Computed values

[HSE06] Ag6Ge2O7 (P2_1), uniaxial strain ∥ [001]: +2%: longest Ge bond length in the first coordination shell = 1.796 Å, average transverse strain = -0.743 %
[PBEsol] NaUN4 (sodium uranium nitride) (R-3m): cell volume per atom = 12.9 Å³/atom
[PBEsol] intermetallic In2AgAu3Sn3 (P3m1): lowest zone-center optical phonon frequency (negative if imaginary) = 19.35 cm-1
[HSEsol] intermetallic Ti4AgAl5 (P4/mmm): density of states within about 0.2 eV of the Fermi energy = 0.409 states/eV per atom
[HSE06] Y4AlS3 (yttrium aluminum sulfide) (I4/mmm): lowest zone-center optical phonon frequency (negative if imaginary) = 101.7 cm-1
[PET-MAD-S 1.6 (machine-learned potential)] intermetallic La3RhIn3Sn2 (P-62m): bulk modulus = 54 GPa
[rigid-ion Morse (force field)] Ca3SiO5 (tricalcium silicate) (I4/mcm): lowest zone-center optical phonon frequency (negative if imaginary) = -56.22 cm-1
[SCAN+rVV10] CuSbF6 (copper(I) hexafluoroantimonate) (Fm-3m): cell volume per atom = 16.0 Å³/atom
[r²SCAN] PbTi2RuO6 (lead titanium ruthenium oxide) (Fm-3m), under 8 GPa pressure: net magnetization = 0.40 μB/atom
[GLLB-SC] Mg4Hg2S3Se3 (P3m1): harmonic mean of the directional hole effective masses = 0.461 mₑ
[HSE06] intermetallic BaAu5 (P6/mmm): calculated bandgap energy = 0.00 eV [measured: band gap = 0 eV (a metal, no gap)]
[r²SCAN] MoRuIrO6 (molybdenum ruthenium iridium oxide) (P-3m1): unit-cell parameter a = 3.489 Å, lattice parameter c = 16.64 Å, density = 9.188 g/cm³, mean nearest-neighbour (NN) spacing = 2.086 Å, smallest first-neighbour distance of ruthenium = 2.065 Å, longest Ru bond length in the first coordination shell = 2.129 Å